formula	space group	case	functional	result
TiMn2	P63/mmc	double counting: fixed, bands: pbesol, kelvin: 600	PBEsol+DMFT at 600 K with a fixed double counting, paramagnetic	DMFT-calculated electronic gap of the paramagnet 0.0 eV; m*/m_DFT from DMFT 1.45; Sommerfeld coefficient γ per formula unit from DMFT 13.4 mJ/(mol K²); maximum persistent local moment μ_loc (one Cartesian component, paramagnetic DMFT) 0.51 μ_B; largest instantaneous local magnetic moment along one axis from DMFT 2.06 μ_B
Ga3SbAs2	Imm2	-	r²SCAN+rVV10	magnetic moment per atom 0.00 μ_B/atom
ScAl3N4	Pm-3m	-	r2SCAN	magnetic moment per atom 0.00 μ_B/atom
Mn6PtSi(10-10) surface	P-6m2	-	r2SCAN	surface energy γ 1.56 J/m2
YPaIr	Pnma	-	r2SCAN	magnetic moment per atom 0.00 μ_B/atom
ScTiPt2	Cmcm	-	r2SCAN	density 11.65 g/cm³; energy relative to competing phases 19 meV atom⁻¹; cohesive energy E_c 6.17 eV/atom; electronic density of states at the Fermi level N(E_F) 0.46 per eV per atom
TiCo2Zn	I4/mmm	-	r2SCAN	density 7.86 g/cm³; cohesive energy E_c 4.19 eV/atom; electronic density of states at the Fermi level N(E_F) 0.445 per eV per atom
Cr2Si	I4/mcm	-	r2SCAN	ΔE_f -0.10 eV/atom
Hf2SiN4	P-4m2	-	r2SCAN	ΔE_f -1.54 eV/atom
Ag5BiSeS3	P21	-	r²SCAN+rVV10	computed direct band gap 0.98 eV
NiAu3	P4/nmm	-	r2SCAN	density 17.06 g/cm³; energy relative to competing phases 44 meV atom⁻¹; cohesive energy E_c 3.69 eV/atom; electronic density of states at the Fermi level N(E_F) 0.54 per eV per atom
Ba4Os3O12	R-3m	-	r2SCAN	ΔE_f -2.11 eV/atom